Formula & Symmetry & System & Method & Result \\
\hline
NpTl2O2Cl4 & C2/m & - & r2SCAN+rVV10 shifted to the HSE06 gap & long-wavelength index of refraction 1.99; ion-clamped dielectric constant 3.97; real refractive index (589 nm) 2.05; zero-frequency electronic birefringence Δn(0) 0.054; birefringence at a wavelength of 589 nm 0.090; V-number 20 \\
AcH2F6 & C2/m & - & DFT-r2SCAN & Bader volume averaged over Ac sites 20.8 Å3; Bader volume averaged over H sites 0.8 Å3; Bader volume averaged over F sites 15.2 Å3 \\
francium yttrium silver chloride (Fr2YAgCl6) & Fm-3m & - & r2SCAN+rVV10 & density-of-states mass of conduction electrons 0.42 mₑ; NC (300 K) 6.8e+18 cm⁻³; energy difference between the first and second conduction bands 0.13 eV; hole effective mass mh* 1.2 mₑ; DOS effective mass m*_DOS (holes) 9.3 mₑ; hole effective density of states (Nv) at 300 K 7.1e+20 cm⁻³ \\
Y-Ru-Ga compound YRuGa5 & P4/mmm & ruthenium-99 Mössbauer spectra & DFT-r2SCAN & ruthenium isomer shift referenced to metallic ruthenium -0.34 mm/s; quadrupole coupling eQV_zz at the Ru site 0.02 mm/s \\
Sr-Ag-In compound SrAg10In2 & Fmmm & - & DFT-r2SCAN & strontium 4d density of states at the Fermi energy per eV per strontium atom 0.41; silver 4d density of states at the Fermi energy per eV per silver atom 0.038; indium 5s density of states at the Fermi energy per eV per indium atom 0.093; indium 5p density of states at the Fermi energy per eV per indium atom 0.43 \\
ScLi2O2F & Pmmn & - & DFT-r2SCAN & avg. Bader charge (Li) 0.91 e; avg. Bader charge (Sc) 2.04 e; avg. Bader charge (O) -1.46 e; avg. Bader charge (F) -0.93 e \\
C12H24S4 & P2_1 & - & DFT-HSE06 & calculated smallest direct band-gap energy Eg,dir 5.42 eV; calculated Eg^SOC 5.42 eV \\
rubidium silver chloride (RbAg4Cl7) & Immm & - & r2SCAN+rVV10 & ε″ (interband, 0.5 eV) 12; ε″ (interband, 0.75 eV) 3.6; ε″ (interband, 1 eV) 6.6; ε″ (interband, 1.25 eV) 6.5; ε″ (interband, 1.5 eV) 2.1; ε″ (interband, 2 eV) 0.87 \\
Ba-Ga-Al compound Ba2Ga7Al & P-4m2 & - & DFT-r2SCAN & principal EFG component Vzz at the Ba site 4.26 ×10²¹ V/m²; EFG asymmetry parameter η at the Ba site 0.17; magnitude of e²qQ/h at the Ba site 24.3 MHz; highest pure quadrupole resonance frequency of barium 12.2 MHz; principal EFG component Vzz at the Al site -2.08 ×10²¹ V/m²; EFG asymmetry parameter η at the Al site 0.00 \\
Pd2Ni2Ti2ZrAs4 & Pm & - & DFT-r2SCAN & electron occupation of the 4d subshell per zirconium atom 3.1; EF-referenced center of mass of the occupied Zr 4d partial DOS -3.03 eV; electron occupation of the 3d subshell per titanium atom 2.9; EF-referenced center of mass of the occupied Ti 3d partial DOS -2.30 eV; electron occupation of the 3d subshell per nickel atom 8.9; EF-referenced center of mass of the occupied Ni 3d partial DOS -2.23 eV \\
palladium gold arsenide (Pd6Au5As) & Immm & - & DFT-r2SCAN & 400–700 nm absorption cross section per volume of a sphere in water in the small-particle limit 20 μm²/μm³; 700–1350 nm absorption cross section per volume of a sphere in water in the small-particle limit 4.5 μm²/μm³ \\
Ca-Au-Zn compound CaAu2Zn5 & Immm & - & DFT-r2SCAN & Fermi-level DOS including spin-orbit effects 0.35 per eV per atom \\
HgCs2SiCl6 & Fm-3m & - & r2SCAN+rVV10 shifted to the HSE06 gap & long-wavelength index of refraction 1.89; ion-clamped dielectric constant 3.57; real refractive index (589 nm) 1.99; V-number 9.1; direct absorption onset at α = 1 μm⁻¹ 3.22 eV; calculated offset of the absorption onset above the band gap 0.52 eV \\
Hf-Pd-Al compound Hf2PdAl & P4/nmm & - & DFT-r2SCAN & ρλ product along the least favorable axis 31.7 ×10⁻¹⁶ Ω m² \\
C14H15N3O4S & P-1 & - & r2SCAN + spin-orbit coupling & valence-band spin splitting 0.00 meV; valence-band spin-splitting coefficient α 0.00 eV Å; spin splitting of the conduction band 0.00 meV; spin-splitting coefficient αCB 0.00 eV Å \\
Bi(NO3)3 & P21/c & - & r2SCAN shifted to the HSE06 gap + spin-orbit coupling & long-wavelength index of refraction 1.83; ion-clamped dielectric constant 3.36; real refractive index (589 nm) 1.88; zero-frequency electronic birefringence Δn(0) 0.092; birefringence at a wavelength of 589 nm 0.096; V-number 26 \\
BaSrCoF6 & P-31c & - & r2SCAN+U & B/G 3.02; speed of longitudinal sound waves 4.35 km/s; transverse acoustic velocity 2.08 km/s; mean acoustic wave velocity 2.34 km/s; Debye temp. 266 K; minimum lattice contribution to the thermal conductivity 0.69 W m-1 K-1 \\
Ho2OsB6 & Pbam & - & DFT-r2SCAN & Bader volume averaged over Ho sites 13.0 Å3; Bader volume averaged over Os sites 15.9 Å3; Bader volume averaged over B sites 8.8 Å3 \\
thorium nickel aluminum silicide (ThNiAl4Si2) & P4/mmm & - & DFT-r2SCAN & principal EFG component Vzz at the Si site 1.95 ×10²¹ V/m²; EFG asymmetry parameter η at the Si site 0.00 \\
Mg-Rh-Zn compound MgRhZn2 & I4/mmm & - & DFT-r2SCAN & rhodium 4d density of states at the Fermi energy per eV per rhodium atom 0.44; zinc 3d density of states at the Fermi energy per eV per zinc atom 0.006 \\
Rb6AsP & P-6m2 & - & r2SCAN+rVV10 & principal EFG component Vzz at the As site 2.41 ×10²¹ V/m²; EFG asymmetry parameter η at the As site 0.00; magnitude of e²qQ/h at the As site 18.2 MHz; highest pure quadrupole resonance frequency of arsenic 9.08 MHz; principal EFG component Vzz at the P site 0.58 ×10²¹ V/m²; EFG asymmetry parameter η at the P site 0.00 \\
Ag2PdRuF8 & P-1 & - & DFT-r2SCAN & C11 39.9 GPa; C12 33.9 GPa; C13 29.1 GPa; C22 51.9 GPa; C23 36.5 GPa; C33 89.3 GPa \\
Ca-Cu-In compound CaCuIn3 & Pnma & - & DFT-r2SCAN & unscreened plasma frequency 4.21 eV; RMS Fermi velocity 7.14 ×10⁵ m/s; product of electrical resistivity ρ and carrier mean free path λ 21.1 ×10⁻¹⁶ Ω m²; lowest Drude plasma frequency 2.23 eV; Drude plasma energy (maximum over directions) 5.48 eV; resistivity–mean free path product along the best axis 12.8 ×10⁻¹⁶ Ω m² \\
Ce-Co-Cd compound CeCoCd & Cmcm & - & DFT-r2SCAN & Re εr at 633 nm wavelength 0.21; Im(ε) at 633 nm 32 \\